Simulation summary

We ran optB88-vdW//rev-vdW-DF2 on the reaction Ni(CH2CHCH2)2(g) + 3 Al(CH3)3(g) → NiAl(s) + 2 Al(CH2CHCH2)(CH3)2(g) + 5/4 C2H4(g) + 5/2 CH4(g) (remark: this method missed its lab check, putting depositions too far uphill) and found that its electronic contribution to the reaction energy is -2.36 eV, its reaction Gibbs energy at 200 °C with all gaseous species at partial pressures of 1 bar is -2.92 eV, its reaction Gibbs energy at 300 °C with all gaseous species at partial pressures of 1 bar is -3.04 eV and its reaction Gibbs energy at 400 °C with all gaseous species at partial pressures of 1 bar is -3.17 eV.